Computed values

## GeAsTe (space group Pnna), temperature: 900, bands: hse06, carriers: electrons, doping: 19
r2SCAN's bands fitted to HSE06's (with spin-orbit coupling) results
HSE06+SOC band gap of the bands used: 1.71 eV

## NaScTi2O6 (space group R3)
PBE0 results
V/N: 11 Å³/atom

## CaSO4 (calcium sulfate) (space group I-42m)
HSE06 hybrid DFT results
theoretical band gap: 7.9 eV

## Ta5Ga3C (space group P6_3/mcm), (11-20)-oriented surface
r2SCAN meta-GGA results
surface energy γ: 2.5 J/m2